RPBE on rescaled r2SCAN geometries predicts that F bound to a monovacancy in wolfram (W) in Pm-3n (lowest-energy W site, F coordinated by 3 W) (remark: not checked against measurements) has a binding energy of interstitial fluorine to the vacancy excluding ZPE (positive for attraction) of 3.35 eV and a F–vacancy binding energy (relative to interstitial F, positive for attraction, with r2SCAN ZPE correction) of 3.36 eV.
PBEsol on rescaled r2SCAN geometries gives F trapped at a vacancy of N in WN in Pm-3m (F next to 4 W and 8 N) (remark: not checked against measurements; the lowest interstitial has a host atom off its site, which may take a high barrier to reach; in the undisturbed crystal it would dissolve less, bind to vacancies much more strongly and perhaps move faster) a binding energy of interstitial fluorine to the vacancy excluding ZPE (positive for attraction) of 3.43 eV and a F–vacancy binding energy (relative to interstitial F, positive for attraction, with r2SCAN ZPE correction) of 3.43 eV.
PBEsol on rescaled r2SCAN geometries predicts that F bound to the Si vacancy in dinickel silicide (Ni$_2$Si) in Pnma (nearest neighbors of F: 10 Ni) (remark: not checked against measurements) has a binding energy of interstitial fluorine to the vacancy excluding ZPE (positive for attraction) of 2.18 eV and a F–vacancy binding energy (relative to interstitial F, positive for attraction, with r2SCAN ZPE correction) of 2.21 eV.
RPBE on rescaled r2SCAN geometries gives F bound to the Si vacancy in titanium monosilicide (TiSi) in Pnma (nearest neighbors of F: 3 Ti) (remark: not checked against measurements) a binding energy of interstitial fluorine to the vacancy excluding ZPE (positive for attraction) of 3.33 eV and a F–vacancy binding energy (relative to interstitial F, positive for attraction, with r2SCAN ZPE correction) of 3.35 eV.